Gd3YSc4O12 (space group Pm)
functional: PBEsol
mean distance from Gd to its 8 nearest neighbours: 2.495 Å
mean distance from Y to its 8 nearest neighbours: 2.471 Å